## SiO2(101) (α-cristobalite, single SiOH: 4.9 nm⁻²), C atom (in C7H19HfN2O; bonded to 3 H and N; 3.9 Å above the adsorbate-free surface's top heavy atom) of the adsorbed product of the step O-Hf(NEtMe)3* + MeOH → O-Hf(NEtMe)2(OMe)* + HNEtMe (earlier: Hf(NEtMe)4 binds at O-H and loses NEtMe as HNEtMe), surface coverage 0.61 nm⁻²
PBEsol ΔSCF on r2SCAN+rVV10 geometries results
remark: its lab check passed, but had no case like this; the product may have lower forms
carbon 1s ionisation energy referred to the adsorbate-free surface's vacuum level after calibration against a single measured line: 290.55 eV